At the r²SCAN, with a whole hole level, Rb3LiBr4 [No. 167] (element: Li, hole: whole) shows a first inflection point of the Li K-edge with a full core hole of 58.40 eV, a photon energy of the first Li K-edge NEXAFS peak (FCH) of 58.80 eV, a Li K-edge XANES first-peak cross section (full core hole) of 11.430 Mb and a Li K-edge XANES main peak position with a full core hole of 58.80 eV.